tetragonal LaCoGa3 in I4mm, no. 107 by r²SCAN → shear elastic modulus 48.3 GPa, modulus of elasticity 122 GPa, Poisson coefficient 0.26, ρ_calc 7.13 g cm⁻³, K 85.2 GPa, A^U 0.25
monoclinic Ca2(C2O4)Cl2·2H2O in C2/m, no. 12 by r²SCAN → shear elastic modulus 27.1 GPa, modulus of elasticity 68.5 GPa, Poisson coefficient 0.26, ρ_calc 2.43 g cm⁻³, K 43.7 GPa, A^U 1.2
rhombohedral Sn3(PO4)F3 in R3, no. 146 by r²SCAN → shear elastic modulus 14.3 GPa, modulus of elasticity 33.9 GPa, Poisson coefficient 0.19, ρ_calc 4.41 g cm⁻³, K 17.2 GPa, A^U 1.2
gamma′-Cu3Al by r²SCAN → shear elastic modulus 52.4 GPa, modulus of elasticity 141 GPa, Poisson coefficient 0.35, ρ_calc 7.50 g cm⁻³, K 152 GPa, A^U 0.78; vs observed: Cu3Al (bcc, Im-3m): Young's modulus 81.4 GPa (polycrystal, 873 K)
AgCu5F12 in P-1 by r²SCAN → shear elastic modulus 25.3 GPa, modulus of elasticity 68.3 GPa, Poisson coefficient 0.35, ρ_calc 5.01 g cm⁻³, K 72.9 GPa, A^U 2.9
cubic Sm2MnGa6 in Fm-3m, no. 225 by r²SCAN → shear elastic modulus 47.4 GPa, modulus of elasticity 119 GPa, Poisson coefficient 0.25, ρ_calc 7.53 g cm⁻³, K 80.3 GPa, A^U 0.60
triclinic C12H12BiI3N2 in P-1, no. 2 by r2SCAN+rVV10 → shear elastic modulus 5.8 GPa, modulus of elasticity 15.0 GPa, Poisson coefficient 0.30, ρ_calc 2.98 g cm⁻³, K 8.4 GPa, A^U 19
cubic Y12Fe6Ga in Im-3, no. 204 by r²SCAN → shear elastic modulus 27.1 GPa, modulus of elasticity 69.7 GPa, Poisson coefficient 0.29, ρ_calc 5.22 g cm⁻³, K 54.0 GPa, A^U 0.08